crystal & system & method & remark & distance of closest approach (at 1000 eV) [Å] & distance of closest approach (at 3000 eV) [Å] \\
\hline
isolated neutral Cu–Mo atom pair & lowest electronic state found, head-on collision, by centre-of-mass energy & scalar-relativistic LDA & not checked against measurements & 0.604 & 0.4277 \\